Computed values

Crystal	Symmetry	Case	Theory	Result
Ga6AlBN4As4	P1	+3% biaxial strain in the (001) plane	r2SCAN meta-GGA	length of lattice vector a 6.916 Å; lattice parameter b 6.979 Å; unit-cell edge length c 6.996 Å; D_calc 5.196 g/cm³; avg. NN distance rNN 1.999 Å; minimum first-shell coordination distance d_min of Al 1.870 Å
Pb5MgSe3S3	P4/mmm	-	DFT (PBEsol)	D_calc 7.410 g/cm³; avg. NN distance rNN 2.846 Å; length of lattice vector a 4.193 Å; unit-cell edge length c 17.76 Å; mean bond length between the Mg site and its 6 nearest neighbours 2.852 Å